Computed values

Q: What does r2SCAN give for La5RhZn4 (space group P4/mmm, no. 123)?
A: The Im ε_inter at ħω = 0.5 eV is 67, the Im ε_inter at ħω = 0.75 eV is 47, the Im ε_inter at ħω = 1 eV is 39, the Im ε_inter at ħω = 1.25 eV is 34, the Im ε_inter at ħω = 1.5 eV is 23 and the Im ε_inter at ħω = 2 eV is 20.